MACE-MPA-0 (machine-learned potential) run on Ba2PtPdGa6 [R-3m] (remark: without LO-TO splitting) finished: top zone-centre optical mode = 243 1/cm
MACE-MPA-0 (machine-learned potential) run on BaBi2O6 [P-31m, no. 162], P substituting for O (P_{O}), 1 in 18 finished: substitution energy = 0.91 eV
rVV10 run on KRhTe2 [R3m, no. 160], Pt substituting for Rh (Pt_{Rh}), 1 in 7 (remark: doubtful: it includes the strain energy of another functional's geometry) finished: substitution energy = 0.45 eV
PET-MAD-S 1.6 (machine-learned potential) run on Pt6Zn5Zr [C2/m, no. 12], neutral Pt vacancy (V_{Pt}) (next to 4 Pt, 7 Zn and 1 Zr), 36-atom cell, from the pure elements finished: E_f = 1.73 eV